Computed values

[DFT-r2SCAN] LaScPd2Sn2 (P-3m1): ⟨q_Bader⟩(La) = 1.56 e, ⟨q_Bader⟩(Sc) = 1.59 e, ⟨q_Bader⟩(Pd) = -1.12 e, ⟨q_Bader⟩(Sn) = -0.45 e
[r2SCAN shifted to the HSE06 gap] Nb₄Li₃O₁₂ (P1, triclinic): RI (long-wavelength limit) = 2.22, electronic dielectric constant = 4.92, refractive index at 589 nm = 2.43, long-wavelength Δn = 0.120, birefringence at 589 nm = 0.227, absorption threshold for vertical transitions at α = 1 μm⁻¹ = 2.15 eV
[DFT-r2SCAN] PtPdMg₂ (Cmmm, orthorhombic) (remark: metallic, and in good metals electrons carry most of the heat): PBEsol Wiedemann-Franz electronic thermal conductivity κel at room temperature = 250 W/mK, K/G = 2.19, longitudinal elastic wave velocity (vl) = 4.57 km/s, speed of sound (transverse waves) = 2.43 km/s, mean acoustic wave velocity = 2.72 km/s, Debye characteristic temperature = 324 K, amorphous limit of the lattice thermal conductivity = 0.84 W/mK
[DFT-r2SCAN] Sn₃In₄ (R3̄m, rhombohedral): mean atomic volume = 29 Å³ per atom
[DFT-r2SCAN] CaNiGa5 (P4/mmm): mean atomic volume = 17 Å³ per atom
[DFT-r2SCAN] Ti2FeNiRh2Al2 (P-4m2): titanium 3d density of states at the Fermi energy per eV per titanium atom = 0.46, iron 3d density of states at the Fermi energy per eV per iron atom = 0.55, nickel 3d density of states at the Fermi energy per eV per nickel atom = 0.72, rhodium 4d density of states at the Fermi energy per eV per rhodium atom = 0.39, aluminum 3p density of states at the Fermi energy per eV per aluminum atom = 0.25
[DFT-r2SCAN] InPd₆Ca (P6̄m2, hexagonal): abs(CQ) for In = 13.6 MHz, frequency of the uppermost In NQR line = 2.27 MHz
[DFT-r2SCAN] HfNb2Al (P4/mmm): density of states at the Fermi level with spin-orbit coupling = 0.95 per eV per atom, E_coh with spin-orbit coupling = 5.79 eV atom⁻¹
[DFT-r2SCAN] RaSr3Pd2O4F4 (P4mm): occupation n_4d per Pd atom = 8.6, Pd 4d-band center vs. EF (occupied states) = -2.56 eV, occupation n_2p per O atom = 5.1, O 2p-band center vs. EF (occupied states) = -2.91 eV, occupation n_2p per F atom = 5.8, F 2p-band center vs. EF (occupied states) = -4.43 eV
[DFT-r2SCAN] Hf3ZrAl8 (R3m): density of states at the Fermi level with spin-orbit coupling = 0.23 per eV per atom, E_coh with spin-orbit coupling = 4.90 eV atom⁻¹
[DFT-r2SCAN] CuNi₄Fe₅ (P1̄, triclinic): ⟨q_Bader⟩(Fe) = 0.28 e, ⟨q_Bader⟩(Ni) = -0.32 e, ⟨q_Bader⟩(Cu) = -0.16 e
[DFT-r2SCAN] Zn₅Ir₂Ni (I4/mmm, tetragonal): mean atomic volume = 13 Å³ per atom
[DFT-r2SCAN] Ag₂CuMg₃Y₃ (P6̄2m, hexagonal): D(EF) = 0.79 per eV per atom
[r2SCAN+U] Pt₂NiZnO₆ (Cmmm, orthorhombic): zinc electric field gradient (Vzz) = 7.35 ×10²¹ V/m², asymmetry parameter of the electric field gradient at Zn = 0.16, abs(CQ) for Zn = 21.7 MHz, frequency of the uppermost Zn NQR line = 6.47 MHz, nickel electric field gradient (Vzz) = -18.2 ×10²¹ V/m², asymmetry parameter of the electric field gradient at Ni = 0.02
[DFT-r2SCAN] SnAg₄Pd (C2/m, monoclinic): palladium 4d density of states at the Fermi energy per eV per palladium atom = 0.25, silver 4d density of states at the Fermi energy per eV per silver atom = 0.053, tin 5s density of states at the Fermi energy per eV per tin atom = 0.099, tin 5p density of states at the Fermi energy per eV per tin atom = 0.59
[DFT-r2SCAN] Al₂SiO (I4̄2d, tetragonal): unscreened plasma frequency = 1.24 eV, rms electron group velocity at EF = 4.07 ×10⁵ m/s, electrical resistivity times electron MFP = 137 ×10⁻¹⁶ Ω m², minimum unscreened plasma frequency = 1.14 eV, largest principal plasma frequency = 1.29 eV, ρλ product along the best axis = 125 ×10⁻¹⁶ Ω m²